Computed values

SiO2(101) (α-cristobalite, OCH3 coverage 4.9 nm⁻²), reaction RuO4 → RuO4* (with its Ru=O added across a bond of the surface's Si, which opens), 1.63 nm² of surface per supercell by optB88-vdW//r2SCAN+rVV10 (remark: r2SCAN+rVV10 missed its lab check on barriers) => energy barrier with respect to the adsorbed state 1.96 eV, ΔE_TS (vs. separated reactants) 1.42 eV
bare (110) face of tungsten, reaction C8H17S* → C8H16 + SH* at a full inhibitor layer of 1-octanethiol (bound by OctSH → C8H17S* + ½ H2; 6.1 per nm²), 1.48 nm² of surface per supercell by r2SCAN+rVV10 (remark: this method missed its lab check on layers' densities and losses; a higher saddle may lie on the way; the saddle may be that of another motion) => activation energy 2.07 eV
bare (0001) face of ruthenium, reaction C2F3O2* + H2O → CF3COOH + OH* at a full inhibitor layer of CF3COOH (bound by CF3COOH → C2O2F3* + ½ H2; 6.3 per nm²), 1.57 nm² of surface per supercell by rev-vdW-DF2//r2SCAN+rVV10 (remark: r2SCAN+rVV10 missed its lab check on layers' densities and losses) => energy barrier with respect to the adsorbed state 1.15 eV, ΔE_TS (vs. separated reactants) 0.09 eV, reaction energy from the separated reactants to the adsorbed products -0.06 eV, reaction energy from the separated reactants to the separated products -0.53 eV, product desorption energy -0.47 eV
bare cubic TaN(100), distorted, reaction RuCpEt(CO)2 → RuC9H10O2* (in which its C bonds to the surface's N; RuCpEt(CO)2 = dicarbonyl(cyclopentadienyl)(ethyl)ruthenium), 1.54 nm² cell by r2SCAN+rVV10 (remark: this method missed its lab check on barriers; a structure isn't fully relaxed; the ideal slab's distortion is peculiar to this cell) => energy barrier with respect to the adsorbed state 0.79 eV, ΔE_TS (vs. separated reactants) -2.19 eV